compound & space group & system & method & remark & formation energy [eV] \\
\hline
B27-titanium monoboride & - & neutral H interstitial, boron-rich, 32 atoms/cell & r²SCAN & - & -0.35 \\
Cd3S2Se & P3m1 & neutral S interstitial, 36-atom cell, from the pure elements & PBEsol & - & 1.39 \\
Ti5CN4 & C2/m, no. 12 & neutral Ti vacancy (next to 2 C and 4 N), 30-site supercell, all Δμ = 0 relative to the elemental phases & LDA & doubtful: it includes the strain energy of another functional's geometry & 5.32 \\
CaMg2Bi2 & P-3m1, no. 164 & neutral native Bi interstitial, 30-site supercell, all Δμ = 0 relative to the elemental phases & PBEsol & - & 2.23 \\